1. KIrS2 [P-3m1], (11-20) surface, 11.0 Å film: r2SCAN+SOC (remark: doubtful: it includes the strain energy of another functional's geometry) γ_surf 0.9 J m⁻²